Q: What does r²SCAN with HSE06 band edges give for fluorine substituting for oxygen (F_O) in ordered Ga₁.₅Al₀.₅O₃ in P1̄, No. 2 (Wyckoff 2i, x = 0.23, y = 0.33, z = 0.39, growth conditions giving the defect its lowest formation energy) (remark: further charges may be stable)?
A: The formation energy ΔE_f with the Fermi level at the center of the bandgap is -0.34 eV.

Task: estimate the r²SCAN with HSE06 band edges result for hydrogen substituting for oxygen (H_O) in m-HfO₂ (4e site at (0.43, 0.17, 0.66), most favorable growth conditions for the defect).
Answer: defect formation energy of the +1 charge state for E_F at the valence band edge -3.64 eV, defect formation energy of the 0 charge state for E_F at the valence band edge 1.38 eV and defect formation energy of the -1 charge state for E_F at the valence band edge 6.77 eV

Q: What does r²SCAN+rVV10 give for the (001) surface plane of Ba₂GeS₄ in Pnma, No. 62 (Ba termination above 2 S, from the bulk band edges)?
A: The electron affinity (EA) is 2.08 eV.

Task: estimate the r²SCAN result for the (101̄1) surface plane of CaVO₃ in R3̄c, No. 167 (a half-occupied layer of CaO termination above O).
Answer: mean in-plane tensile surface stress -0.9 N/m

Q: What does r²SCAN give for a random alloy of Sc₀.₇₅Y₁.₂₅O₃ in Ia3̄, No. 206?
A: The volume is 13.8 Å³/atom.

Task: estimate the r²SCAN with HSE06 band edges result for magnesium on the calcium site (Mg_Ca) in CaMgSe₂ in R3̄m, No. 166 (growth conditions most conducive to defect formation).
Answer: defect formation energy of the +2 charge state for E_F at the valence band edge 0.59 eV and defect formation energy of the 0 charge state for E_F at the valence band edge 0.08 eV

Q: What does r²SCAN with HSE06 band edges give for aluminum substituting for silicon (Al_Si) in Os₂Si₃ in Pbcn, No. 60 (8d site (0.18, 0.06, 0.59))?
A: The acceptor ionization energy (0/−) is 0.00 eV and the (0/−) acceptor level below the conduction band is 1.42 eV.

Q: What does DD-RSH-CAM give for sulfur on the tungsten site (S_W) in ordered W₀.₅Mo₀.₅S₂ in Cmm2, No. 35?
A: The acceptor ionization energy (0/−) is 0.74 eV, the (0/−) acceptor level below the conduction band is 0.83 eV, the (−/2−) double acceptor level above the valence band is 1.42 eV and the (−/2−) double acceptor level below the conduction band is 0.15 eV.

Q: What does r²SCAN+rVV10 with HSE06 band edges give for arsenic on the tellurium site (As_Te) in AgAl₃As₂Te₂ in P4̄m2, No. 115 (growth conditions most conducive to defect formation)?
A: The defect formation energy of the +1 charge state for E_F at the valence band edge is 0.75 eV, the defect formation energy of the 0 charge state for E_F at the valence band edge is 0.27 eV and the defect formation energy of the -1 charge state for E_F at the valence band edge is 1.13 eV.

Q: What does HSE give for the (001) surface plane of ordered Cd₀.₅Zn₀.₅Te in P4̄m2, No. 115 (a half-occupied layer of Zn termination above Te, from the bulk band edges)?
A: The ionization potential (IP) is 5.47 eV.

Q: What does r²SCAN with HSE06 band edges give for lithium substituting for zinc (Li_Zn) in MgZn₂(AsO₄)₂ in P2₁/c, No. 14 (remark: further charges may be stable)?
A: The 0–0 transition energy for electron capture starting from charge state 0 is 3.36 eV, the Franck–Condon relaxation energy on electron trapping by the 0 charge state is 1.31 eV, the mean phonon energy ħω for electron capture at q = 0 is 62 meV, the lower bound on the HR factor for electron capture at charge 0 is 21.0, the classical NMP barrier (e⁻ capture, initial charge state 0) is 0.81 eV and the emission peak energy for radiative electron capture in charge state 0 is 2.05 eV.

Q: What does r²SCAN give for the (101̄1) surface plane of CaAs₂O₆ in P3̄1m, No. 162 (O termination above O and As)?
A: The energy of occupied surface states above the valence band maximum is 0.83 eV and the mean in-plane tensile surface stress is 1.2 N/m.

Q: What does HSE give for lithium at an interstitial site (Liᵢ) in Pd₃P₂S₈ in P3̄m1, No. 164 (remark: further charges may be stable)?
A: The (+/0) donor level above the valence band is 2.14 eV and the donor ionization energy (+/0) is 0.45 eV.

Task: estimate the HSE result for germanium substituting for phosphorus (Ge_P) in Zn₇P₁₀ in Fdd2, No. 43 (16b site (0.05, 0.37, 0.6)).
Answer: (+/0) donor level above the valence band 0.52 eV, donor ionization energy (+/0) 1.60 eV, acceptor ionization energy (0/−) 0.52 eV and (0/−) acceptor level below the conduction band 1.59 eV

Task: estimate the r²SCAN+rVV10 with HSE06 band edges result for sulfur on the arsenic site (S_As) in InAsS₃ in Pnma, No. 62.
Answer: number of unpaired electrons per defect of charge +1 0.00, number of unpaired electrons per defect of charge 0 1 and number of unpaired electrons per defect of charge -1 0.00

Task: estimate the r²SCAN+rVV10 with HSE06 band edges result for magnesium substituting for gallium (Mg_Ga) in Ga₂TeS₂ in Cc, No. 9 (Wyck. 4a, frac. coords. 0.15 0.41 0.48) (remark: further charges may be stable).
Answer: acceptor ionization energy (0/−) 0.52 eV and (0/−) acceptor level below the conduction band 2.01 eV

Task: estimate the PBE0 result for the aluminum-magnesium pair (Al_Sc–Mg_Sc) in cubic Sc₂O₃.
Answer: pairing energy (positive means attraction) for Al_Sc⁰ + Mg_Sc⁰ -> (Al_Sc-Mg_Sc)⁰ 0.17 eV and pairing energy (positive means attraction) for Al_Sc⁰ + Mg_Sc⁻ -> (Al_Sc-Mg_Sc)⁻ -0.08 eV

Q: What does r²SCAN give for the (101) surface plane of TiSb₂ in I4/mcm, No. 140 (Sb termination above Ti)?
A: The surface energy γ is 0.94 J m-2.

Q: What does HSE give for the (101) surface plane of ordered Mg₀.₅Hg₀.₂₅Cd₀.₂₅Se in I4̄2m, No. 121 (a half-occupied layer of Hg termination above Se, from the bulk band edges)?
A: The ionization potential (IP) is 6.53 eV.

Task: estimate the r²SCAN result for the chlorine-vacancy pair (Cl_S–V_S) in cubic ZnS.
Answer: pairing energy (positive means attraction) for Cl_S⁺ + V_S²⁺ -> (Cl_S-V_S)³⁺ -0.83 eV and pairing energy (positive means attraction) for Cl_S⁺ + V_S⁰ -> (Cl_S-V_S)⁺ 0.22 eV

Task: estimate the r²SCAN with HSE06 band edges result for nitrogen substituting for oxygen (N_O) in Ca₂Al₂Sn₂O₉ in Pbcn, No. 60 (Wyckoff position 4c at (0, 0.47, 0.25), growth conditions giving the defect its lowest formation energy).
Answer: formation energy ΔE_f with the Fermi level at the center of the bandgap 2.81 eV

Q: What does r²SCAN give for the (0001) surface plane of Ti₅Si₃ in P6₃/mcm, No. 193 (Ti₃Si₃ termination above 2 Ti and, on the other side, 2 Ti termination above Ti₃Si₃)?
A: The average surface energy of the two slab faces is 2.15 J m-2 and the mean tensile surface stress τ (in-plane average) is 1.6 N/m.

Q: What does r²SCAN+U give for the (001) surface plane of monoclinic double perovskite Sr₂NiTeO₆ (a half-occupied layer of Ni termination above O)?
A: The local magnetic moment of the topmost Ni atoms is 1.52 μB.

Q: What does r²SCAN+rVV10 with HSE06 band edges give for Sb on Se's site in TeSe5 in C2 (site 2b at 0 0.95 0.5, in the growth that favours it most)?
A: The defect formation energy of the 0 charge state for E_F at the valence band edge is 1.37 eV and the defect formation energy of the -1 charge state for E_F at the valence band edge is 1.39 eV.

Task: estimate the r²SCAN+rVV10 with HSE06 band edges result for gallium on the tellurium site (Ga_Te) in AgGaTe₂ in I4̄2d, No. 122 (growth conditions most conducive to defect formation) (remark: further charges may be stable).
Answer: formation energy ΔE_f with the Fermi level at the center of the bandgap 2.06 eV

Q: What does r²SCAN give for the (100) surface plane of Ba₂BiScO₆ in Fm3̄m, No. 225 (BiScO₄ termination above Ba₂O₂ and, on the other side, Ba₂O₂ termination above BiScO₄)?
A: The average surface energy of the two slab faces is 1.11 J m-2, the energy of occupied surface states above the valence band maximum is 0.31 eV, the depth of empty surface states below the conduction band minimum is 1.24 eV and the mean tensile surface stress τ (in-plane average) is 1.5 N/m.

Q: What does r²SCAN with HSE06 band edges give for lithium substituting for mercury (Li_Hg) in Ag₄HgGe₂S₇ in Cc, No. 9 (growth conditions most conducive to defect formation)?
A: The formation energy ΔE_f with the Fermi level at the center of the bandgap is -0.03 eV.

Task: estimate the r²SCAN result for the (121) surface plane of orthorhombic YNiO₃ perovskite (4 O termination above O).
Answer: mean in-plane tensile surface stress 2.4 N/m

Task: estimate the r²SCAN+rVV10 with HSE06 band edges result for cobalt substituting for gold (Co_Au) in Au(SeO₃)Cl in P1̄, No. 2 (2i, frac. coords. 0.0 0.58 0.19, atomic μ fixed by the host's decomposition phases).
Answer: formation energy ΔE_f with the Fermi level at the center of the bandgap 0.99 eV

Q: What does r²SCAN with HSE06 band edges give for the oxygen vacancy (V_O) in Sn₃O₄ in P4₂/mbc, No. 135 (8g site at (0.33, 0.83, 0.25))?
A: The (−/2−) double acceptor level above the valence band is 2.26 eV and the (−/2−) double acceptor level below the conduction band is 0.10 eV.

Task: estimate the r²SCAN with HSE06 band edges result for selenium on the cadmium site (Se_Cd) in ordered Cd₀.₂Zn₀.₈Se in I4̄m2, No. 119.
Answer: PL FWHM (300 K, electron capture, initial charge +1) 0.38 eV

Q: What does r²SCAN give for the (0001) surface plane of BaAg₂ in P6/mmm, No. 191 (a half-occupied layer of Ba termination above 2 Ag)?
A: The mean in-plane tensile surface stress is 0.3 N/m.